DFT results

Compound & Symmetry & Functional & Result \\
\hline
Cs$_2$Sr$_2$BiAs & P4mm & r2SCAN+rVV10 & mean Bader charge (Cs) 0.68 e; mean Bader charge (Sr) 1.33 e; mean Bader charge (Bi) -1.97 e; mean Bader charge (As) -2.05 e \\
Zr$_6$CoPt$_2$ & Amm2 & r2SCAN & states at Fermi level with spin-orbit coupling 0.86 per eV per atom; cohesive energy with spin-orbit coupling 5.95 eV/atom \\
CsP$_4$H$_7$ & P1 & r2SCAN & field gradient Vzz (Cs) 6.38 ×10²¹ V/m²; field gradient's asymmetry (Cs) 0.99; quadrupole coupling size (Cs) 0.529 MHz; highest NQR line (Cs) 0.101 MHz \\
TlCr(SO$_4$)$_2$ & P-3 & r2SCAN with spin–orbit coupling & orbital moments (spins along c, Cr) -0.028 μB; orbital moments (spins along a, Cr) -0.028 μB \\
NbFe$_4$Sn & F-43m & r2SCAN & interband ε2 (3 eV) 18; interband ε2 (5 eV) 9.3 \\
C26H40FeN2O2 & P-1 & r2SCAN+rVV10 & nearest neighbours (H–C) 1.08 Å; nearest neighbours (C–O) 1.24 Å; nearest neighbours (N–C) 1.36 Å; nearest neighbours (C–C) 1.42 Å; nearest neighbours (Fe–C) 2.03 Å \\
Zn$_3$Al$_9$S$_{16}$ & R3m & r2SCAN & permittivity at 633 nm (ε1) 4.8; permittivity at 633 nm (ε2) 0.10 \\
Na$_6$O(PO$_4$)Cl & F-43m & HSE06 & calculated band gap 4.04 eV \\
Y$_3$Rh$_3$Zn & Cmcm & r2SCAN & states at the Fermi level per eV per atom of its element (Y 4d) 0.68; states at the Fermi level per eV per atom of its element (Rh 4d) 0.38; states at the Fermi level per eV per atom of its element (Zn 3d) 0.014 \\
Ba$_5$Ga$_2$As & I4/mcm & r2SCAN & mean Bader charge (Ba) 1.01 e; mean Bader charge (Ga) -1.49 e; mean Bader charge (As) -1.98 e \\
Ag6ZnIn & R-3 & r2SCAN & plasma frequency 7.61 eV; rms Fermi velocity 11.2 ×10⁵ m/s; resistivity times mean free path 10.1 ×10⁻¹⁶ Ω m²; lowest plasma frequency 7.08 eV; highest plasma frequency 7.86 eV; resistivity times mean free path along best axis 9.47 ×10⁻¹⁶ Ω m² \\
C$_{30}$H$_{24}$CoN$_4$O$_8$ & P-1 & r2SCAN+rVV10 & electrons per atom (filled shells, C 2p) 2.5; band centre from the valence band top (filled shells, C 2p) -5.81 eV; electrons per atom (filled shells, O 2p) 4.8; band centre from the valence band top (filled shells, O 2p) -4.60 eV \\